Computed values

## gaseous Nb(OH)4⁺, singlet, cation of: tetrahydroxoniobium
ωB97X-D3(BJ) results
Hirshfeld charge on the Nb atom: 1.23 e
Hirshfeld charge on each hydroxo ligand: -0.06 e

## gaseous Nb(O)H3⁺, doublet, rearranged, cation of: trihydridooxoniobium
ωB97X-D3(BJ) results
Hirshfeld charge on the Nb atom: 1.16 e
Hirshfeld charge on the O atom: -0.25 e
least positive Hirshfeld charge on one H atom: -0.09 e
most positive Hirshfeld charge on one H atom: 0.10 e
Hirshfeld spin population on the Nb atom: 0.95
Hirshfeld spin population on the O atom: -0.04

## gaseous NbOBr3, name: tribromooxoniobium
ωB97X-D3(BJ) results
Hirshfeld charge on the Nb atom: 0.72 e
Hirshfeld charge on the O atom: -0.33 e
Hirshfeld charge on each Br atom: -0.13 e

## gaseous NbFCl4⁺, doublet, cation of: tetrachlorofluoroniobium
ωB97X-D3(BJ) results
Hirshfeld charge on the Nb atom: 0.90 e
Hirshfeld charge on the F atom: -0.16 e
least positive Hirshfeld charge on one Cl atom: 0.04 e
most positive Hirshfeld charge on one Cl atom: 0.10 e
Hirshfeld spin population on the Nb atom: 0.00
Hirshfeld spin population on the F atom: 0.00